DFT results

Task: estimate the HSE06 hybrid DFT result for a neutral B vacancy (4-fold site) in IrB3 (P63/mmc) (32-atom cell, Ir-rich) (remark: doubtful: it includes the strain energy of another functional's geometry).
Answer: formation energy 0.59 eV

Task: estimate the DFT (PBEsol) result for a neutral C interstitial in Ta2NbWCo8 (P3m1) (36-atom cell, from the pure elements).
Answer: formation energy 0.77 eV

Task: estimate the r2SCAN meta-GGA result for a neutral Sn-on-Al antisite (site 2 of 2) in Hf12Al3Sn (P4/mmm) (32-atom cell, from the pure elements).
Answer: formation energy -0.02 eV

Task: estimate the optB86b-vdW result for a neutral Vac_{Sc} center (site 2 of 2) in LiSc2TaO6 (R3) (70-atom cell, from the pure elements) (remark: doubtful: it includes the strain energy of another functional's geometry).
Answer: formation energy 14.19 eV

Q: What does HSE06 hybrid DFT give for a neutral Vac_{Ca} center in BaCa3Pd (Pm-3m) (35-atom cell, from the pure elements) (remark: doubtful: it includes the strain energy of another functional's geometry)?
A: The formation energy is 1.22 eV.

Q: What does DFT (PBEsol) give for a neutral Ta vacancy (site 2 of 3) in Ta6CN2 (P-3m1) (36-atom cell, from the pure elements)?
A: The formation energy is 3.09 eV.

Q: What does DFT (PBEsol) give for a neutral Vac_{Ba} center in BaCuSn (P-6m2) (24-atom cell, from the pure elements)?
A: The formation energy is 3.47 eV.

Q: What does r2SCAN meta-GGA give for a neutral Ag_{P} center (site 1 of 3) in Sr2AgCu3P4 (P-4m2) (30-atom cell, from the pure elements)?
A: The formation energy is 0.34 eV.